DFT results

hexagonal AlSb2Y6 [#189] by DFT (PBEsol) => average DOS within approximately ±0.4 eV of the Fermi level 1.380 states/eV per atom
tetragonal Al4Cu3La2Pt [#115] by vdW-DF3-opt1 => average DOS within approximately ±0.4 eV of the Fermi level 0.652 states/eV per atom
orthorhombic As4Ca2NbNi3 [#21], P_As (site 3 of 3), 1/12 substitution by DFT (r2SCAN) => average DOS within approximately ±0.4 eV of the Fermi level 0.463 states/eV per atom
tetragonal Pt2Ru [#139], neutral V_Ru, supercell of 27 atoms by r2SCAN+SOC => average DOS within approximately ±0.4 eV of the Fermi level 1.151 states/eV per atom